Simulation summary

When Y₆SbSe₅ [C2/m, #12] is calculated with r2SCAN+rVV10, the shear modulus μ is 39.4 GPa, the tensile modulus is 102 GPa, the Poisson's ratio is 0.29, the ρ_calc is 5.90 g/cm3, the bulk modulus (K) is 81.8 GPa and the universal anisotropy index (5G_V/GR + KV/KR − 6) is 3.0.

When Ba2ZrVO6 [I4/mmm] is calculated with r2SCAN+U, the shear modulus μ is 103 GPa, the tensile modulus is 256 GPa, the Poisson's ratio is 0.24, the ρ_calc is 6.29 g/cm3, the bulk modulus (K) is 165 GPa and the universal anisotropy index (5G_V/GR + KV/KR − 6) is 0.03.

We ran r2SCAN on La₂Pd₂SbAs [P6̄m2, #187] and found that its shear modulus μ is 34.9 GPa, its tensile modulus is 92.7 GPa, its Poisson's ratio is 0.33, its ρ_calc is 7.91 g/cm3, its bulk modulus (K) is 86.3 GPa and its universal anisotropy index (5G_V/GR + KV/KR − 6) is 0.20.

When Ba₄Au₃Sn intermetallic [Pmm2, #25] is calculated with r2SCAN, the shear modulus μ is 12.0 GPa, the tensile modulus is 32.0 GPa, the Poisson's ratio is 0.33, the ρ_calc is 7.40 g/cm3, the bulk modulus (K) is 32.2 GPa and the universal anisotropy index (5G_V/GR + KV/KR − 6) is 0.59.

When Ti₂CoGa intermetallic [P4/mmm, #123] is calculated with r2SCAN, the shear modulus μ is 69.6 GPa, the tensile modulus is 180 GPa, the Poisson's ratio is 0.29, the ρ_calc is 6.40 g/cm3, the bulk modulus (K) is 144 GPa and the universal anisotropy index (5G_V/GR + KV/KR − 6) is 1.3.

When Mn3SnO6 [Pc] is calculated with r2SCAN+U, the shear modulus μ is 74.6 GPa, the tensile modulus is 192 GPa, the Poisson's ratio is 0.29, the ρ_calc is 5.77 g/cm3, the bulk modulus (K) is 140 GPa and the universal anisotropy index (5G_V/GR + KV/KR − 6) is 0.52.

When NbPdCu₄ intermetallic [F4̄3m, #216] is calculated with r2SCAN, the shear modulus μ is 85.8 GPa, the tensile modulus is 224 GPa, the Poisson's ratio is 0.30, the ρ_calc is 9.73 g/cm3, the bulk modulus (K) is 190 GPa and the universal anisotropy index (5G_V/GR + KV/KR − 6) is 0.01.

When Zr₂Mn₃Ni₄ intermetallic [C2/m, #12] is calculated with r2SCAN, the shear modulus μ is 55.7 GPa, the tensile modulus is 147 GPa, the Poisson's ratio is 0.32, the ρ_calc is 7.73 g/cm3, the bulk modulus (K) is 135 GPa and the universal anisotropy index (5G_V/GR + KV/KR − 6) is 1.6.

When ZrTaRu intermetallic [Cmcm, #63] is calculated with r2SCAN, the shear modulus μ is 90.0 GPa, the tensile modulus is 234 GPa, the Poisson's ratio is 0.30, the ρ_calc is 11.7 g/cm3, the bulk modulus (K) is 195 GPa and the universal anisotropy index (5G_V/GR + KV/KR − 6) is 0.15.

When In₂Te₂Se [Cc, #9] is calculated with r2SCAN+rVV10, the shear modulus μ is 12.6 GPa, the tensile modulus is 32.1 GPa, the Poisson's ratio is 0.27, the ρ_calc is 5.51 g/cm3, the bulk modulus (K) is 23.4 GPa and the universal anisotropy index (5G_V/GR + KV/KR − 6) is 1.8.

We ran r2SCAN on La₂Ir₄PdAs₃ (lanthanum iridium palladium arsenide) [P4̄m2, #115] and found that its shear modulus μ is 57.6 GPa, its tensile modulus is 155 GPa, its Poisson's ratio is 0.35, its ρ_calc is 12.2 g/cm3, its bulk modulus (K) is 168 GPa and its universal anisotropy index (5G_V/GR + KV/KR − 6) is 0.08.

When Sc₃NiZn intermetallic [Cmcm, #63] is calculated with r2SCAN, the shear modulus μ is 41.0 GPa, the tensile modulus is 106 GPa, the Poisson's ratio is 0.29, the ρ_calc is 4.62 g/cm3, the bulk modulus (K) is 81.9 GPa and the universal anisotropy index (5G_V/GR + KV/KR − 6) is 0.09.